Within ωB97M-V//ωB97X-D3(BJ), gaseous GaCl2(dmp) (name: dichloro(3-dimethylaminopropyl)gallium) is found to have a Ga-centred 4p character of the orbital holding the additional electron in the structurally rearranged anion of 37 %, a Ga-centred 4s character of the orbital holding the additional electron in the structurally rearranged anion of 26 %, a Cl-centred 3p character of the orbital holding the additional electron in the structurally rearranged anion of 16 %, a C-centred 2p character of the orbital holding the additional electron in the structurally rearranged anion of 11 %, a fraction of the rearranged anion's excess-electron orbital lying outside the occupied free-atom shells of 6 % and a r_rms of the excess-electron orbital (rearranged anion) of 2.1 Å.
gaseous GaCpMe2 (name: (cyclopentadienyl)dimethylgallium) was studied in ωB97M-V//ωB97X-D3(BJ), where its Ga-centred 4p character of the orbital holding the additional electron in the structurally rearranged anion equals 48 %, its Ga-centred 4s character of the orbital holding the additional electron in the structurally rearranged anion equals 18 %, its C-centred 2p character of the orbital holding the additional electron in the structurally rearranged anion equals 17 %, its H-centred 1s character of the orbital holding the additional electron in the structurally rearranged anion equals 6 %, its fraction of the rearranged anion's excess-electron orbital lying outside the occupied free-atom shells equals 8 % and its r_rms of the excess-electron orbital (rearranged anion) equals 2.4 Å.